DFT results

Formula  Space group  Case  observed  Method  Remark  Result
ordered Hf0.5Ti0.5N  P3m1, trigonal  -  -  vdW-DF-cx  doubtful: it includes the strain energy of another functional's geometry  formation energy from the elements -2.15 eV/atom
SnSi  Pmma  -  -  DFT (PBE)  -  mean atomic volume 27.6 Å³ per atom
ordered W0.5Mo0.5O2  -  sheet  -  HSE06@PBE  -  theoretical lowest direct band-gap energy E_dir 2.565 eV
As1 In2 N1  P-4m2, tetragonal  (001) biaxial strain, ε = -1%  -  vdW-DF  -  average Fermi velocity 2.895 10⁵ m/s; strain energy per atom 1.301 meV per atom; half-trace of the in-plane stress tensor (compression negative) -0.790 GPa
La2ScAlO6  P4/mmm  at 1.5 GPa  -  vdW-DF  -  theoretical lowest direct band-gap energy E_dir 3.141 eV
WReTe4  Pm  -  -  r2SCAN+rVV10  doubtful: it includes the strain energy of another functional's geometry  formation energy from the elements -0.04 eV/atom
Lu1 O3 Y1  P3m1, trigonal  +3% (0001) biaxial strain, out-of-plane dimension fixed  -  LAK  -  hole eff. mass (directional harmonic avg.) 0.992 m₀; strain energy per atom 26.42 meV per atom; half-trace of the in-plane stress tensor (compression negative) 10.71 GPa
SnGeO4  Cmmm  +1.5% uniaxial strain along [010], other dimensions held  -  rigid-ion Morse (force field)  without LO-TO splitting  maximum zone-center phonon frequency (no LO-TO splitting) 896 cm^-1
tetragonal PbTiO3  P4mm  +3% biaxial strain in the (110) plane, other dimensions held  unstrained PbTiO3 (P4mm): electronic permittivity = 6.25; unstrained PbTiO3 (tetragonal, P4mm): refractive index = 2.75 (at 589 nm)  DFT (PBEsol)  -  lowest Γ-point phonon frequency excluding acoustic modes (imaginary reported as negative) 83.02 cm^-1; one-third of the trace of the high-frequency dielectric tensor 6.762; n_∞ (orientational average) 2.600
Ca1 O12 Pb2 Sr1 Ti4  I4/mmm, tetragonal  -  -  DFT (LDA)  without LO-TO splitting  maximum zone-center phonon frequency (no LO-TO splitting) 854 cm^-1
C1 Co3 Fe1 Y1  P6/mmm, hexagonal  -  -  DFT (PBE)  -  formation energy from the elements -0.19 eV/atom
Cl2 Cs1 Tl1  P-3m1, trigonal  -  -  DFT (PBE)  -  compression modulus 15 GPa